HgGa$_4$As$_4$S(11-20) [R3m, #160], 8.0 Å thin film by HSEsol => calculated band gap 1.93 eV
TaCo$_4$Al$_3$(100) [I4/mmm, #139], 4.1 Å thin film by PBEsol+SOC => calculated band gap 0.00 eV
ZnGeN2 [I-42d] by HSE06 hybrid DFT => calculated band gap 3.07 eV [lab value: ZnGeN2 (Pna21): band gap 3.2 eV]
SrMgPd$_4$Sn$_2$(11-20) [R-3m, #166], 4.5 Å thin film by r²SCAN+D3(BJ)-ATM => calculated band gap 0.00 eV